Ag2MgSiS3Se (Cm)
functional: DSH
calculated lowest direct bandgap: 2.844 eV

Pt2CuAl (Cmmm)
functional: HSE06 hybrid DFT
calculated electronic band gap: 0.0 eV

InAl2BSb4 (P3m1)
functional: r2SCAN meta-GGA
density of electronic states g(E) within roughly 0.2 eV on either side of the Fermi level: 0.066 states/eV per atom

KHO (P2_1)
functional: AFQMC
crystal binding energy relative to isolated atoms: 3.455 eV/atom
lab value: KHO (P21/m): cohesive energy = 980.82 kJ/mol (enthalpy of atomisation at 298.15 K)

CaAu2AgZn2 (P-3m1), -3% biaxial strain in the (0001) plane, other dimensions held
functional: MACE-MPA-0 (machine-learned potential)
remark: without LO-TO splitting
highest Γ-point phonon frequency: 189 1/cm

Si2CGe (I-42d), -2.25% biaxial strain in the (001) plane
functional: GFN1-xTB (tight binding)
cell volume per atom: 16 Å³/atom

Sn6SiO8 (F-43m), at 2.5 GPa
functional: MACE-MPA-0 (machine-learned potential)
remark: without LO-TO splitting
highest Γ-point phonon frequency: 792 1/cm

TiCuAl (P4/nmm), on the lattice of VCuAl
functional: r2SCAN meta-GGA
calculated electronic band gap: 0.0 eV

Ba2MgAl7 (P-4m2)
functional: revTPSS
ΔHf: -0.2 eV/atom

VRuGa (I4mm)
functional: MACE-MPA-0 (machine-learned potential)
C44: 107.8 GPa
isotropic Poisson ratio (VRH): 0.348
longitudinal sound speed in the polycrystalline material: 5.690 km/s
polycrystalline transverse sound velocity: 2.744 km/s
elastic Debye temperature θD: 383.9 K

Li2SrI4 (C2/m)
functional: r2SCAN meta-GGA
electron band mass: 0.69 m_e

YFCl2 (P63/mmc)
functional: HSE06+D3
cell volume per atom: 22 Å³/atom

CuGa3As2Se2 (P-4m2), at 1.5 GPa
functional: HSE06 hybrid DFT
remark: without LO-TO splitting
highest Γ-point phonon frequency: 288 1/cm

CsNaMoCl6 (P312), -2.4% biaxial strain in the (0001) plane
functional: DFT (PBEsol)
density of electronic states g(E) within roughly 0.2 eV on either side of the Fermi level: 0.795 states/eV per atom
DOS spin polarization near EF: 100 %
highest spin magnetic moment among all atomic sites: 1.426 μB
energy relative to the unstrained structure: 2.102 meV per atom
mean in-plane normal stress in the tension-positive convention: -0.447 GPa

double perovskite Ba2MgTeO6
functional: HSE06@PBE
calculated electronic band gap: 3.8 eV

PtZr3SSe7 (P3m1)
functional: rVV10
ΔHf: -1.1 eV/atom